DFT results

We ran PBEsol on VO$_2$(R) and found that its density of states within about 0.4 eV of the Fermi energy is 0.541 states/eV per atom, its spin polarisation of the electronic states near the Fermi level is 69.66 % and its maximum local spin moment is 0.862 μ_B.
We ran r²SCAN on orthorhombic Ta$_5$WAs$_6$ in Amm2, #38 and found that its density of states within about 0.4 eV of the Fermi energy is 0.468 states/eV per atom and its WAs–TaAs mixing energy (Cmcm endmembers as reference) is -9.559 meV per atom.
When hexagonal Ti$_4$AuSbN$_2$ in P$\bar{6}$m2, #187 is calculated with HSE12, the density of states within about 0.4 eV of the Fermi energy is 0.502 states/eV per atom.
When a Zn dopant on a Pd site ($\mathrm{Zn_{Pd}}$) (11-fold site) in tetragonal Pd$_5$AuAs in P4/mmm, #123 (1 in every 20 substituted) is calculated with r²SCAN+SOC, the density of states within about 0.4 eV of the Fermi energy is 0.467 states/eV per atom.
We ran r²SCAN on an As dopant on a Sb site ($\mathrm{As_{Sb}}$) (5-fold site) in orthorhombic Sr$_2$Rh$_4$BiSb$_3$ in C222, #21 (1 in every 9 substituted) and found that its density of states within about 0.4 eV of the Fermi energy is 0.637 states/eV per atom.
We ran MS-B86bl on Pd3SbO8 in R-3m and found that its density of states within about 0.4 eV of the Fermi energy is 0.437 states/eV per atom.
We ran HSE06 on Ga substituting for B (site 4 of 4) in TiNb3B4 in Pmm2 (1 in 16) and found that its density of states within about 0.4 eV of the Fermi energy is 0.228 states/eV per atom.
When an In dopant on an Ag site ($\mathrm{In_{Ag}}$) in cubic UAgCu$_4$ in F$\bar{4}$3m, #216 (12.5% In-doped) is calculated with LDA (remark: not the ground state), the density of states within about 0.4 eV of the Fermi energy is 1.521 states/eV per atom, the spin polarisation of the electronic states near the Fermi level is 71.94 %, the M$_{tot}$ per cell is 10.8 μ_B and the maximum local spin moment is 1.502 μ_B.
When the neutral Pt vacancy ($\mathrm{V_{Pt}}$) in trigonal PtAgF$_6$ in P$\bar{3}$1c, #163 (48 atoms/cell) is calculated with PBEsol, the density of states within about 0.4 eV of the Fermi energy is 0.531 states/eV per atom.
We ran optB88-vdW on Ge2BiInTe5 in P3m1 and found that its density of states within about 0.4 eV of the Fermi energy is 0.310 states/eV per atom.
When Nb substituting for Ta in Ta3Cu in Pm-3n (1 in 24) is calculated with PBEsol, the density of states within about 0.4 eV of the Fermi energy is 1.118 states/eV per atom.
When Br substituting for Se (site 3 of 5) in NbMo3S3Se5 in Cm (1 in 10) is calculated with LDA, the density of states within about 0.4 eV of the Fermi energy is 0.343 states/eV per atom.
We ran LDA on monoclinic Ba$_3$Au$_8$Sn$_3$ in C2/m, #12 and found that its density of states within about 0.4 eV of the Fermi energy is 0.402 states/eV per atom.
We ran r²SCAN on Sn substituting for Pd in PdAl2 in Fm-3m (1 in 16) (remark: doubtful) and found that its density of states within about 0.4 eV of the Fermi energy is 0.326 states/eV per atom.
We ran r²SCAN on a neutral Zr vacancy in Zr4InGe in P4/mcc (24-atom cell) and found that its density of states within about 0.4 eV of the Fermi energy is 0.814 states/eV per atom.
We ran PBEsol on the neutral Al vacancy ($\mathrm{V_{Al}}$) (12-fold site) in monoclinic ZrFe$_4$Al$_8$ in C2/m, #12 (26 atoms/cell) (remark: doubtful: it relaxed to a cell whose proportions differ from the given one's by over 8%) and found that its density of states within about 0.4 eV of the Fermi energy is 0.629 states/eV per atom, its spin polarisation of the electronic states near the Fermi level is -20.36 %, its M$_{tot}$ per cell is 9.902 μ_B and its maximum local spin moment is 1.420 μ_B.
When a sheet of Ti2ZrMoTe8 is calculated with r²SCAN, the density of states within about 0.4 eV of the Fermi energy is 0.336 states/eV per atom, the spin polarisation of the electronic states near the Fermi level is 17.22 % and the maximum local spin moment is 1.937 μ_B.
When a neutral Te-on-Sc antisite ($\mathrm{Te_{Sc}}$) (site 1 of 2) in hexagonal Sc$_4$C$_2$SbTe in P$\bar{6}$m2, #187 (32 atoms/cell) is calculated with PBEsol, the density of states within about 0.4 eV of the Fermi energy is 0.364 states/eV per atom.
We ran LDA on trigonal Mo$_3$SnS$_4$Se$_4$ in P3m1, #156 and found that its density of states within about 0.4 eV of the Fermi energy is 0.168 states/eV per atom.
When Ga substituting for Sn in a sheet of HfMoSn2Se8 (1 in 6) is calculated with HSE06 (remark: doubtful: the cells may differ in a second way, such as a distortion that only some of them made, so their differences needn't come from the stated change), the density of states within about 0.4 eV of the Fermi energy is 0.184 states/eV per atom.
We ran PBEsol on a neutral Cu-on-Mg antisite in MgPtCu4 in F-43m (24-atom cell) and found that its density of states within about 0.4 eV of the Fermi energy is 0.365 states/eV per atom.
When cubic Ti$_3$TaN in Pm$\bar{3}$m, #221 is calculated with r²SCAN+SOC, the density of states within about 0.4 eV of the Fermi energy is 0.597 states/eV per atom.
We ran PBEsol on the neutral Zn vacancy ($\mathrm{V_{Zn}}$) (4-fold site) in tetragonal Sr$_2$Au$_4$Zn$_3$Ga in P$\bar{4}$m2, #115 (30 atoms/cell) and found that its density of states within about 0.4 eV of the Fermi energy is 0.448 states/eV per atom.
We ran r²SCAN+rVV10 on S substituting for O in Ra2ScPtO6 in Fm-3m (1 in 24) and found that its density of states within about 0.4 eV of the Fermi energy is 0.548 states/eV per atom.